Formula & Space group & Case & Method & Result & experiment \\
\hline
In3GaAlSb5 & R3m, no. 160 & - & r2SCAN meta-GGA & density 5.322 g/cm³; mean distance to the nearest neighbour 2.742 Å; lattice constant a 4.521 Å; lattice constant c 55.52 Å; mean distance from the Sb site to its 4 nearest neighbours 2.772 Å & - \\
IrNi2Ag & R-3m, no. 166 & - & r2SCAN meta-GGA & density 13.15 g/cm³; mean distance to the nearest neighbour 2.573 Å; lattice constant a 2.679 Å; mean distance from the Ir site to its 12 nearest neighbours 2.608 Å & - \\
ZnCdAl2I8 & P1 & - & r2SCAN+D3(BJ) & density 4.425 g/cm³; mean distance to the nearest neighbour 2.535 Å; lattice constant a 7.339 Å; lattice constant b 7.352 Å; lattice constant c 10.32 Å; mean distance from the I site to its first shell of neighbours 2.546 Å & - \\
In2PSb & R3m & - & r2SCAN meta-GGA & density 5.237 g/cm³; mean distance to the nearest neighbour 2.650 Å; lattice constant a 4.403 Å; lattice constant c 43.32 Å; mean distance from the P site to its 4 nearest neighbours 2.629 Å & - \\
RbIr2As2 & I4/mmm, no. 139 & - & r2SCAN meta-GGA & density 9.048 g/cm³; mean distance to the nearest neighbour 2.665 Å; lattice constant a 4.026 Å; lattice constant c 14.03 Å; mean distance from the Rb site to its 16 nearest neighbours 3.794 Å & - \\
FeAu2Cu & P4/mmm, no. 123 & - & r2SCAN meta-GGA & density 14.37 g/cm³; mean distance to the nearest neighbour 2.711 Å; lattice constant a 2.841 Å; lattice constant c 7.346 Å; mean distance from the Au site to its 12 nearest neighbours 2.762 Å & - \\
NbO & Pm-3m, no. 221 & +1% biaxial strain in the (110) plane & r2SCAN meta-GGA & density 7.136 g/cm³; mean distance to the nearest neighbour 2.112 Å; shortest distance from O to its first shell of neighbours 2.112 Å; longest distance from O to its first shell of neighbours 2.130 Å; strain normal to the (110) plane -0.701 % & unstrained NbO (cubic, Pm-3m): density 7.3 g/cm³ (theoretical density) \\
NaMg3ZnPAs2 & Pmm2, no. 25 & - & r2SCAN meta-GGA & density 3.131 g/cm³; mean distance to the nearest neighbour 2.683 Å; lattice constant a 4.206 Å; lattice constant b 4.354 Å; lattice constant c 9.907 Å; mean distance from the Na site to its 20 nearest neighbours 3.875 Å & - \\
Sc2TiZn6 & P6/mmm, no. 191 & - & r2SCAN meta-GGA & density 5.980 g/cm³; mean distance to the nearest neighbour 2.604 Å; lattice constant a 7.421 Å; lattice constant c 3.086 Å; mean distance from the Ti site to its 14 nearest neighbours 2.921 Å & - \\
Sn3Si4Ge2C3 & Cm, no. 8 & - & r2SCAN meta-GGA & density 4.858 g/cm³; mean distance to the nearest neighbour 2.122 Å; lattice constant a 6.451 Å; lattice constant b 11.17 Å; lattice constant c 6.527 Å; β of the conventional cell 109.2 ° & - \\
CsRbAuBr & F-43m & - & HSE06 hybrid DFT & density 5.174 g/cm³; mean distance to the nearest neighbour 3.723 Å; lattice constant a 8.599 Å; mean distance from the Br site to its 8 nearest neighbours 3.723 Å & - \\
Ti2SnAsTe2 & P-4m2, no. 115 & - & r2SCAN+D3(BJ) & density 7.240 g/cm³; mean distance to the nearest neighbour 2.855 Å; lattice constant a 3.920 Å; lattice constant c 8.128 Å; mean distance from the Sn site to its 8 nearest neighbours 2.812 Å & - \\
Hf3TiC2Ge2 & P3m1 & - & r2SCAN meta-GGA & density 10.26 g/cm³; mean distance to the nearest neighbour 2.374 Å; lattice constant a 3.248 Å; lattice constant c 13.33 Å; mean distance from the Hf site to its 3 nearest neighbours 2.261 Å & - \\
Ba2Zn2SiGe & P-6m2, no. 187 & - & r2SCAN meta-GGA & density 5.137 g/cm³; mean distance to the nearest neighbour 2.861 Å; lattice constant a 4.388 Å; lattice constant c 9.812 Å; mean distance from the Ge site to its 3 nearest neighbours 2.533 Å & - \\
Mg5SSeTe3 & R3m, no. 160 & - & HSE06 hybrid DFT & density 3.427 g/cm³; mean distance to the nearest neighbour 2.625 Å; lattice constant a 4.376 Å; lattice constant c 53.94 Å; mean distance from the Mg site to its 4 nearest neighbours 2.690 Å & - \\
TaMo5 & Cmmm, no. 65 & - & r2SCAN meta-GGA & density 11.45 g/cm³; mean distance to the nearest neighbour 2.735 Å; lattice constant a 4.486 Å; lattice constant b 9.537 Å; lattice constant c 4.480 Å; mean distance from the Ta site to its 8 nearest neighbours 2.759 Å & - \\
MgHg3S4 & C2/m, no. 12 & - & HSE06 hybrid DFT & density 7.194 g/cm³; mean distance to the nearest neighbour 2.479 Å; lattice constant a 13.31 Å; lattice constant b 3.910 Å; lattice constant c 6.779 Å; β of the conventional cell 99.36 ° & - \\
TaMoPt4 & Pmmm & - & r2SCAN meta-GGA & density 18.94 g/cm³; mean distance to the nearest neighbour 2.760 Å; lattice constant a 2.791 Å; lattice constant b 3.950 Å; lattice constant c 8.409 Å; mean distance from the Ta site to its 12 nearest neighbours 2.800 Å & - \\
LaPdNiZn & R3m, no. 160 & - & r2SCAN meta-GGA & density 7.953 g/cm³; mean distance to the nearest neighbour 2.622 Å; lattice constant a 4.285 Å; lattice constant c 14.55 Å; mean distance from the Ni site to its 10 nearest neighbours 2.789 Å & - \\
InIBr2 & Cm, no. 8 & - & HSE06+D3 & density 4.625 g/cm³; mean distance to the nearest neighbour 2.746 Å; lattice constant a 7.033 Å; lattice constant b 12.02 Å; lattice constant c 7.191 Å; β of the conventional cell 108.4 ° & - \\
WReSe3Te & P3m1, no. 156 & - & r2SCAN+D3(BJ) & density 9.451 g/cm³; mean distance to the nearest neighbour 2.569 Å; lattice constant a 3.351 Å; lattice constant c 26.54 Å; mean distance from the Re site to its 6 nearest neighbours 2.600 Å & - \\
BiSb5O8S & P1, no. 1 & - & DFT (PBEsol) & density 6.253 g/cm³; mean distance to the nearest neighbour 2.084 Å; lattice constant a 6.682 Å; lattice constant b 6.738 Å; lattice constant c 7.660 Å; mean distance from Bi to its 5 nearest neighbours 2.382 Å & - \\
Ba4Pt2ZnCuSb4 & Imm2 & - & r2SCAN meta-GGA & density 7.153 g/cm³; mean distance to the nearest neighbour 2.931 Å; lattice constant a 4.619 Å; lattice constant b 19.57 Å; lattice constant c 7.991 Å; mean distance from Cu to its 3 nearest neighbours 2.632 Å & - \\
RhCu2Zn4 & I4/mmm, no. 139 & - & r2SCAN meta-GGA & density 8.209 g/cm³; mean distance to the nearest neighbour 2.567 Å; lattice constant a 5.355 Å; lattice constant c 6.935 Å; mean distance from the Cu site to its 12 nearest neighbours 2.736 Å & - \\